tetragonal Ge1 Pt1 Si1 Ti2 (I4/m); r²SCAN+SOC (remark: doubtful: it includes the strain energy of another functional's geometry); ΔE vs. Pmc21 order: 9.523 meV per atom
wolframite-type GaTaO4, (001) plane strained biaxially by +3%; DFT (PBEsol); mean atomic volume: 11.0 Å3/atom
cubic Dy1 Li3 (Fm-3m); DFT (PBEsol); density: 3.134 g/cm³; average nearest-neighbor distance ⟨d_NN⟩: 3.160 Å; unit cell dimension a: 7.297 Å; ⟨d_NN⟩ (Li site, 8-fold coordination): 3.160 Å
Zr3TaSe8 (C2/m); r²SCAN+rVV10; near-Fermi-level density of states (DOS, window half-width ≈ 0.4 eV): 0.322 states/eV per atom; ΔE vs. R-3m order: -0.011 meV per atom
tetragonal Co3 Ge2 (P4/mmm); DFT (PBEsol); near-Fermi-level density of states (DOS, window half-width ≈ 0.2 eV): 1.033 states/eV per atom; electron spin polarization in an energy window around E_F: -56.32 %; largest local spin magnetic moment μ_spin: 1.656 μ_B
tetragonal Ga1 Ta1 Y1 (P4/nmm); DFT (PBEsol) (remark: without LO-TO splitting); ω_max(Γ): 206 cm⁻¹
tetragonal O1 Ti2 (P42/mnm); rMS-RPBEl; mean atomic volume: 12.5 Å3/atom
LaBiAl2O6 (P-3m1); r2SCAN meta-GGA; mean atomic volume: 13.2 Å3/atom